Simulation summary

| Crystal | Symmetry | Case | Method | Remark | Result |
|---|---|---|---|---|---|
| scandium trialuminide | Pm3̄m, no. 221 | Cu(Sc) center | RPBE | not checked against measurements | ΔEf relative to the most stable Cu site (Al-rich limit set by E_f = 0 for a native defect) 0.07 eV; ΔEf relative to the most stable Cu site (Sc-rich limit set by E_f = 0 for a native defect) 3.04 eV; formation energy relative to the most stable Cu site, at the midpoint of the chemical potential range 1.56 eV |
| reaction between AlH₃ and Co(tmeda)Cl₂ giving AlH₃Cl and Co(tmeda)Cl on the Al/Co-terminated (110) facet of CoAl (all species adsorbed) | - | tmeda: tetramethylethylenediamine | harmonic transition-state theory on r2SCAN+rVV10//rev-vdW-DF2 | the same calculation in rev-vdW-DF2 missed its lab check on barriers; the energy of spin polarization is rev-vdW-DF2's; may be too high, as its change with spin is borrowed; only an estimate, as no saddle converged; the slab's lower magnetic state isn't used; further bonds break past the saddle | log10(kf/s⁻¹) at 200 °C, per site at unit coverages 11.1; log10(kf/s⁻¹) at 300 °C, per site at unit coverages 11.3; log10(kf/s⁻¹) at 400 °C, per site at unit coverages 11.5; log10 of the reverse rate constant in s⁻¹ at 300 °C, per site at unit coverages 4.9 |
| moly disilicide | I4/mmm, no. 139 | Cu(Mo) center, rich limits from the elemental reference phases or the onset of spontaneous vacancy formation, neglecting secondary compound phases | r²SCAN | not checked against measurements; may not be converged with the cell's size | dissolution energy of Cu from bulk Cu (Mo-rich) 3.47 eV; dissolution energy of Cu from bulk Cu (Si-rich) 2.06 eV |
| bare Cu(111) | - | O atom (bonded to C, and to Cu of the surface) of intact adsorbed benzaldehyde, coverage 1.14 per nm² | r2SCAN+rVV10 | - | length of the O–C bond 1.27 Å; O–Cu bond length to the surface 2.03 Å; height z (z = 0 at the top heavy atom of the adsorbate-free surface) 2.1 Å |
| 4H-SiC | P63mc | Er on C's site, 4H polytype, quasi-cubic (k) C site, charge +3, Er relaxed off the site, like an interstitial beside a vacancy, no free-carrier scattering, averaged over directions | r2SCAN + T-matrix and Boltzmann transport | this method missed its lab check on dopants that give free carriers; the defect's scattering is probably a little low | defect density required to reduce the lattice thermal conductivity by 10% at room temperature 8.8e+17 cm⁻³; defect density required to reduce the lattice thermal conductivity by 50% at room temperature 1.5e+19 cm⁻³ |
| an isolated pair of neutral Ga and Ag atoms | - | lowest electronic state found, spin-unrestricted | scalar-relativistic r2SCAN | - | spin-squared expectation value ⟨S²⟩ at 1.3 Å 2.01; spin-squared expectation value ⟨S²⟩ at 1.4 Å 0.00; spin-squared expectation value ⟨S²⟩ at 1.5 Å 0.00; spin-squared expectation value ⟨S²⟩ at 1.6 Å 0.00; spin-squared expectation value ⟨S²⟩ at 1.8 Å 0.00; spin-squared expectation value ⟨S²⟩ at 2 Å 0.00 |
| a vacancy of Hf in free-standing monolayer 1T-HfSe2 | - | - | HSE | such sites, shapes and spins missed their lab check | net spin magnetic moment (q = +2) 0.0 μB; net spin magnetic moment (q = 0) 0.0 μB; net spin magnetic moment (q = -1) 1 μB; net spin magnetic moment (q = -2) 0.0 μB |
| a-Al₂O₃ with OH coverage of 7.2 nm⁻² | - | intact adsorbed SF4, at a coverage of 0.90/nm² | r2SCAN on r2SCAN+rVV10 geometries | one small patch, and a learned potential made the glass; the surface is metastable, as it has a lower form; partly dissociated, with a bond stretched by over 18%; at best metastable, as a reacted form is lower | vacuum level with the adsorbate relative to that of the adsorbate-free surface -0.48 eV |
| indium zinc oxide (amorphous, 5 In per 1 Zn) | - | In atom (bonded to 5 O at 2.06 to 2.16 Å), non-defective cell, melt-quench realization 2 | HSE06 on r2SCAN geometries | such values missed their lab check, which had only other elements; a learned potential made the glass | C_Q(¹¹⁵In) -63 MHz |
| low-density a-InGaZnO₄ (ρ = 4.75 g/cm³) | - | Ga atom (with a share of the trapped electrons; neighbours O at 1.84, 1.88 and 1.88 Å; nearest metal In at 2.64 Å; 4.38 Å from the defect) at an O vacancy holding one H (charge -1; as H on metal; the missing O was bonded to 1 In, 1 Ga and 2 Zn; nearest metals Zn at 1.7 Å, Ga at 2.0 Å, Zn at 2.3 Å, In at 2.5 Å and Zn at 3.2 Å) | r²SCAN | a learned potential made the glass; it may ionize in a larger cell; metals trap two of the electrons, and in HSE06 such forms are almost never as stable as charge +1 | number of s electrons gained within the atom's sphere on introducing the defect 0.09 |
| wz-GaN | - | uniform switching path through layered-hexagonal, (0001) film, ε_biax = +1% | RPA@r2SCAN on r2SCAN+rVV10 geometries | not checked against measurements | energy barrier to polarisation reversal, ΔEb 544.1 meV per formula unit |
| amorphous InGaZnO_x (In/Ga/Zn molar ratio 3/2/1) | - | Ga atom (bonded to 4 O at 1.83 to 1.86 Å), non-defective cell, melt-quench realization 2 | r²SCAN | such values missed their lab check; a learned potential made the glass; the sign means little, as η is near 1 | C_Q (e²qQ/h) of ⁷¹Ga -10.9 MHz; asymmetry parameter η of the electric field gradient tensor 0.98 |